crystal	space group	system	method	onset of strong absorption (10 per μm) [eV]	reflectance at 589 nm [%]	refractive index at 589 nm	extinction coefficient at 589 nm	refractive index at 193 nm	extinction coefficient at 193 nm
Cd3Zn2S5	I-4m2	-	DFT-r2SCAN	3.349	20.69	2.657	0.164	2.526	1.845
rhombohedral TlAgMnSnBr6	R3	-	DFT-r2SCAN	3.041	17.20	2.417	0.000	1.706	1.393
orthorhombic Th4N2Bi2SO	C222	-	DFT-PBEsol	0.745	43.01	4.219	1.541	1.477	1.768
cubic Li3BiO4	I-43m	at the lattice parameters of Li3NbO4	GW (G0W0 from r2SCAN)	4.045	10.97	1.990	0.000	1.672	0.455